Computed values

slab model of the monoclinic HfO2 (-101) surface (P21/c, free-standing, 8 cation layers), 1 substitutional (NH)_O per 35 Å² of each surface by r2SCAN+rVV10 (remark: not checked against measurements) -> average net cation charge from Bader analysis in cation layer 1 from the surface, mean of both surfaces 2.55 e, average net cation charge from Bader analysis in cation layer 2 from the surface, mean of both surfaces 2.65 e, average net cation charge from Bader analysis in cation layer 3 from the surface, mean of both surfaces 2.65 e, average net cation charge from Bader analysis in cation layer 4 from the surface, mean of both surfaces 2.65 e
bare Cu(111), ordered monolayer of the sulfonic acid C10H5F17O3S (R-SO3H → RSO3* + ½ H2, R = 1H,1H,2H,2H-perfluorodecyl), 3.64 molecules per nm², 2 per cell by optB88-vdW on rev-vdW-DF2 geometries (remark: this kind of calculation missed its lab check; such changes were mostly too negative; noisy by about 0.05 eV) -> Φ_coated − Φ_uncoated 0.92 eV
B in an interstitial site at the commensurate RuAl(110)/3C-SiC(111) interface with Si termination on the SiC side, 1.64 nm² of interface per solute atom, surface cell ratio 13:20, relative rotation 16.1°, residual SiC strain 0.8% / -1.3% by r²SCAN (remark: this method missed its lab check; an idealized interface, with no sites tried inside the SiC; the host has moments that may be an artifact; a lower, rearranged form isn't counted; includes a transfer of charge that parted faces wouldn't have) -> Rice-Wang change in cleavage work per impurity atom (negative when embrittling), impurity left on the SiC side of the cleaved interface -0.08 eV, change in ideal work of separation per unit area on solute segregation, solute remaining on the SiC surface -0.01 J/m2
gas-phase dissociative ionization e⁻ + InMe2F → InMeF⁺ + CH3 + 2 e⁻ by B2GP-PLYP-D3(BJ)//ωB97X-D3(BJ) (remark: not checked against measurements) -> 0 K thermochemical threshold energy 9.77 eV
gas-phase DEA reaction IrH2F2 + e⁻ → IrH2F + F⁻ by B2GP-PLYP-D3(BJ)//ωB97X-D3(BJ) (remark: not checked against measurements) -> 0 K thermochemical threshold energy 0.76 eV
amorphous Al2O3 with a surface fluorine density of 7.2 nm⁻², surface Al atom (bonded to F and 3 O; 1.6 Å below the adsorbate-free surface's top heavy atom) beside intact adsorbed H2O, coverage = 0.90/nm2 by r2SCAN ΔSCF on r2SCAN+rVV10 geometries (remark: its lab check passed, but had no case like this; one small patch, and a learned potential made the glass; the surface is metastable, as it has a lower form; its calibration, in a metal, may not carry over; a bond of the surface opens) -> Al 2p3/2 binding energy (referenced to the vacuum level of the adsorbate-free surface, calibrated to one measured line) 81.06 eV
Si, Ir interstitial defect (Ir_{i}), lowest-energy configuration for each charge state by HSE06 -> (-1/0) thermodynamic transition level above the valence band edge 0.63 eV, shift per unit pressure of the (0/-1) defect level measured from the valence band edge, E_T − E_V -22 meV/GPa, d[E_C − ε(0/-1)]/dP 4 meV/GPa
gas-phase dissociative electron attachment e⁻ + Ti(OEt)3 → Ti(OEt)2⁻ + OEt by ωB97M-V//ωB97X-D3(BJ) (remark: not checked against measurements; a structure keeps a stray imaginary mode) -> 0 K thermochemical threshold energy 3.93 eV